DFT results

According to r2SCAN meta-GGA, ordered Zr0.5Ti0.5Co (P4/mmm) has a net magnetization of 0.38 T and a spin polarization of the density of states at the Fermi level of 59 %.